Computed values

We ran hybrid DFT (HSE06) on FeNiSb in P-62m, hexagonal (remark: not the ground state) and found that its total magnetic moment per atom is 1.00 μB/atom. In experiments on FeNiSb (C1_b half-Heusler, F-43m), the saturation moment per atom is 0.787 μB.

We ran DFT (LDA) on FeS in P-6m2, hexagonal (P = 3 GPa) (remark: not the ground state) and found that its total magnetic moment per atom is 0.86 μB/atom.

When MnNi<sub>3</sub>Pt in I4mm, tetragonal is calculated with hybrid DFT (HSE06) (remark: not the ground state), the total magnetic moment per atom is 1.34 μB/atom.

We ran HISS on Fe<sub>4</sub>ZnGa<sub>3</sub> in R-3m, rhombohedral (-2.4% strain along [1-100], no Poisson relaxation) and found that its total magnetic moment per atom is 1.26 μB/atom.

We ran DFT (r2SCAN) on TiBi<sub>2</sub>FeO<sub>6</sub> in R-3, rhombohedral (biaxial ε<sub>∥</sub> = -3%, (0001) plane) and found that its total magnetic moment per atom is 0.40 μB/atom.

We ran DFT (PBEsol) on MoCoPt<sub>2</sub> in Pmm2, orthorhombic (90° spin-spiral state) and found that its total magnetic moment per atom is 0.00 μB/atom.

When Fe5Co2Ni in R3m (+3.6% biaxial strain in the (0001) plane, other dimensions held) is calculated with DFT (r2SCAN), the total magnetic moment per atom is 2.38 μB/atom.

When CaCuCl<sub>4</sub> in I4/mcm, tetragonal is calculated with AM05 (remark: doubtful: the smearing may have much effect on the result), the total magnetic moment per atom is 0.00 μB/atom.